Calculated properties

transition-state theory on r2SCAN+rVV10 predicts that the etch step NF3(g) → 2 F (each on 1 W) + NF (on 1 O) (NF3 breaking its N-F bond) on bare m-WO3(001) surface (A = 1.08 nm² per surface cell) (remark: not checked against measurements) has a log10 of the rate of crossing the barrier in s⁻¹ (from the gas at 1 Torr, per free site, 25 °C) of -4.1, a log10 of the rate of crossing the barrier in s⁻¹ (from the gas at 1 Torr, per free site, 250 °C) of -1.8, a log10 of the rate of crossing the barrier in s⁻¹ (from the gas at 1 Torr, per free site, 600 °C) of -0.4, a log10 of the rate constant of crossing the barrier in s⁻¹ (from the adsorbed state, 25 °C) of -0.3, a log10 of the rate constant of crossing the barrier in s⁻¹ (from the adsorbed state, 250 °C) of 5.1 and a log10 of the rate constant of crossing the barrier in s⁻¹ (from the adsorbed state, 600 °C) of 8.0.
DFT (r2SCAN) gives substitutional Hf on an In site with added H near the amorphous Al2O3/amorphous In3GaZn2O8 interface (a-In3GaZn2O8 side of interface 1, d = 2.4 Å) (remark: one site in one model; not checked against measurements) a binding energy (positive if bound) relative to a free H atom (Fermi level at the VBM of amorphous In3GaZn2O8) of 4.42 eV, a binding energy (positive if bound) relative to a free H atom (Fermi level at mid-gap of amorphous In3GaZn2O8) of 3.83 eV and a binding energy (positive if bound) relative to a free H atom (Fermi level at the CBM of amorphous In3GaZn2O8) of 3.24 eV.
HSE06 ΔSCF on r2SCAN geometries gives an In atom (neighbours O at 2.07, 2.12, 2.13, 2.14 and 2.36 Å; nearest metal Zn at 3.20 Å; 2.57 Å from the defect) at an O vacancy (charge +2; the missing O was bonded to 1 In, 1 Ga and 1 Zn; nearest metals Zn at 2.3 Å, In at 2.6 Å, Ga at 2.7 Å, Zn at 3.2 Å and In at 3.4 Å) in InGaZnO4 in the amorphous state (remark: not checked against measurements; a learned potential made the glass; without the cell's charged background, about 0.2 eV higher per unit of positive charge) a core-level In 3d binding-energy shift (relative to its element's mean in the defect-free film) of 0.23 eV.
r2SCAN on HSE06 geometries gives V_N in beta-Si3N4 (charge state +2, total spin 1/2, N site with CN = 3 (avg. N–Si 1.73 Å), point group ≈ Cs) (remark: this charge is never the stable one) a net spin on all the N atoms of 0.36 electrons and a net spin on all the Si atoms of 0.64 electrons.
r2SCAN ΔSCF gives a Ga atom (neighbours O at 1.83, 1.84, 1.84 and 1.89 Å; nearest metal Zn at 2.96 Å) in a-GaZnO (Ga:Zn = 1:5) (sample 2, generated by quenching, no defect introduced) (remark: not checked against measurements; a learned potential made the glass) a core-level Ga 2p binding-energy shift (relative to its element's mean in the defect-free film) of -0.19 eV.
B2GP-PLYP-D3(BJ)//ωB97X-D3(BJ) gives the reaction GeH2I2(g) + e⁻ → GeHI2⁺(g) + H(g) + 2e⁻ (remark: not checked against measurements) a thermochemical threshold energy at 0 K of 10.66 eV.
r2SCAN-D4//ωB97X-D3(BJ) predicts that the gas-phase electron-impact dissociative ionization e + Sn(NH2)3 → Sn(NH2)2⁺ + NH2 + 2e (remark: not checked against measurements) has a thermochemical threshold energy at 0 K of 9.58 eV.
harmonic transition-state theory on rev-vdW-DF2 predicts that the reaction Al(N(CH3)2)3Cl* → Al(N(CH3)2)3* + Cl* on Al/Ir-terminated IrAl(110) (remark: this method missed its lab check on barriers) has a log10 of the forward rate constant in s⁻¹ (200 °C) of 2.2, a log10 of the forward rate constant in s⁻¹ (300 °C) of 4.1, a log10 of the forward rate constant in s⁻¹ (400 °C) of 5.5 and a log10 of the backward rate constant in s⁻¹ (300 °C, per site at unit coverages) of 0.6.